Computed values

Ti$_2$SiGe [Cmmm, no. 65] by MACE-MPA-0 (machine-learned potential) -> enthalpy of formation -0.49 eV/atom
SnGeBi4Se8 [Cm], sheet, 1 layer by PBE+D3(BJ) -> enthalpy of formation -0.31 eV/atom
AsP$_3$Nb$_4$O$_{16}$ [P1, no. 1] by SevenNet-0 (machine-learned potential) -> enthalpy of formation -2.06 eV/atom
Bi2SeS2 [Pnma] by PET-OMat-S (machine-learned potential) -> enthalpy of formation -0.35 eV/atom
MnCoFe4O8 [F-43m] by GGA-PBE -> enthalpy of formation -1.19 eV/atom
La2B3C [Amm2] by r²SCAN -> enthalpy of formation 0.17 eV/atom
Mo$_3$TaN$_4$ [C2/m, no. 12] by GGA-PBEsol -> enthalpy of formation -0.74 eV/atom
Nb2W3Mo2 [C2/m] by LDA -> enthalpy of formation -0.07 eV/atom
Zn$_3$Mg$_3$Te$_2$Se$_4$ [Cm, no. 8] by AM05 -> enthalpy of formation -0.76 eV/atom
GaYIn$_2$Sc$_4$N$_8$ [Immm, no. 71] by GGA-PBE -> enthalpy of formation -1.01 eV/atom
AlGa$_2$InO$_6$ [R3, no. 146] by MACE-MPA-0 (machine-learned potential) -> enthalpy of formation -2.19 eV/atom
1T-titanium(IV) telluride, 2D form, 1L nanosheet by r2SCAN+D3(BJ) -> enthalpy of formation -0.72 eV/atom
LiAlSe2 [I-42d] by r²SCAN -> enthalpy of formation -1.27 eV/atom
NiCoGeSi [Pmc2$_1$, no. 26] by GGA-PBEsol (remark: doubtful: it includes the strain energy of another functional's geometry) -> enthalpy of formation -0.47 eV/atom
Cd$_{12}$S$_9$Te$_2$Se [P31m, no. 157] by PET-OMat-S (machine-learned potential) -> enthalpy of formation -0.59 eV/atom
Ni$_3$CoFe$_2$ [C2, no. 5] by PET-OMat-S (machine-learned potential) -> enthalpy of formation -0.03 eV/atom
SnGe2Si3C6 [P-62m] by LDA -> enthalpy of formation 0.78 eV/atom
SrNb3C6 [R3m] by rSCAN (remark: doubtful: it includes the strain energy of another functional's geometry) -> enthalpy of formation 0.01 eV/atom
GaBAl$_{10}$N$_{12}$ [P1, no. 1] by PET-MAD-S 1.6+D3(BJ) (machine-learned potential) -> enthalpy of formation -1.51 eV/atom
GaSc$_5$ZrTe$_2$ [Amm2, no. 38] by r²SCAN -> enthalpy of formation -0.82 eV/atom
CoPt2Si6 [Immm] by PW91 -> enthalpy of formation -0.44 eV/atom
Zn2In3GaTe8 [C2] by PET-MAD-S 1.6 (machine-learned potential) -> enthalpy of formation -0.51 eV/atom
rhombohedral dibismuth triselenide, 2D form, 1L nanosheet by LDA -> enthalpy of formation -0.27 eV/atom
AlGa$_5$P$_3$N$_3$ [Cm, no. 8] by GGA-PBE -> enthalpy of formation -0.40 eV/atom